crystal & space group & case & functional & remark & result \\
\hline
ZrSnSr$_2$O$_6$ & Amm2, no. 38 & - & GGA-PBE & - & effective mass of electrons 0.31 m₀ \\
YTaO4 & I-4m2 & +0.8% biaxial strain in the (001) plane & r²SCAN & - & strain energy per atom 1.616 meV/atom; half-trace of the in-plane stress tensor (compression negative) 2.327 GPa \\
Mn$_2$Se$_3$ & R$\bar{3}$, no. 148 & - & HSE & - & largest on-site spin moment 3.797 μB \\
NbVC$_2$ & Fd$\bar{3}$m, no. 227 & - & MS2 & doubtful: it includes the strain energy of another functional's geometry & energy difference ΔE with respect to the R$\bar{3}$m ordered configuration 0.703 meV/atom \\
NiCoRuTa & F$\bar{4}$3m, no. 216 & - & GGA-PBEsol & doubtful & near-E$_F$ spin polarization -74.88 % \\
PbGeSeTe & R3m & - & GGA-PBE & - & effective mass of electrons 0.15 m₀ \\
palladous bromide & - & freestanding sheet, on the lattice of NiBr2 & SevenNet-0 (machine-learned potential) & - & min. optical phonon freq. at Γ (imag. as negative) 31.38 cm-1 \\
CdHgS2 & P-4m2 & -2.25% biaxial strain in the (001) plane & Stillinger-Weber (force field) & - & min. optical phonon freq. at Γ (imag. as negative) 103.1 cm-1 \\
PbPdSr$_4$ & Pmn2$_1$, no. 31 & - & GGA-PBE & - & average volume per atom 37.3 Å³ per atom \\
Ge$_2$HfTiO$_6$ & Pmm2, no. 25 & - & GGA-PBEsol & doubtful: it includes the strain energy of another functional's geometry & E$_{form}$ -2.26 eV per atom \\
V2OF5 & P32 & - & PBE+U & - & average volume per atom 13.8 Å³ per atom \\
dimagnesium stannide & Fm$\bar{3}$m, no. 225 & on the lattice of Mg2Ge & GGA-PBEsol & - & mean distance to the closest neighbouring atom 2.757 angstrom; average distance from the Sn site to its 8 nearest neighbors 2.757 angstrom \\
TaW & P2/m & +1% uniaxial strain along [100] & EAM (force field) & - & average volume per atom 16.9 Å³ per atom \\
AlCoMnNb & F$\bar{4}$3m, no. 216 & - & r²SCAN & doubtful & hole eff. mass (directional harmonic avg.) 0.744 m₀ \\
ZnSnCd$_2$O$_4$ & Pmm2, no. 25 & -0.5% uniaxial strain along [001] & PBE+D3(BJ) & - & a 3.567 angstrom; b-axis length 7.451 angstrom; cell length c 4.688 angstrom; density ρ 6.303 g cm⁻³; mean distance to the closest neighbouring atom 2.068 angstrom; d$_{min}$(Cd–first shell) 2.158 angstrom \\
B$_4$N$_3$P & P$\bar{6}$m2, no. 187 & - & MACE-MPA-0+D3(BJ) (machine-learned potential) & - & C44 5.92 GPa \\